DFT results

- MgGeSn₂N₄ [I4̄]: PET-MAD-S 1.6 (machine-learned potential) formation energy -0.1 eV atom⁻¹
- CuGaCl4 [P2/m]: r2SCAN+D3(BJ)-ATM+SOC (remark: doubtful: it includes the strain energy of another functional's geometry) formation energy -1.0 eV atom⁻¹
- PtZnGa₂ [P3̄m1]: PBE formation energy -0.3 eV atom⁻¹
- BiGaTe₂H₂ [Pmm2]: PBE (remark: doubtful: it includes the strain energy of another functional's geometry) formation energy 0.2 eV atom⁻¹